[r2SCAN] KSc6Hf2N9 [P-3m1]: E_form = -2.00 eV atom⁻¹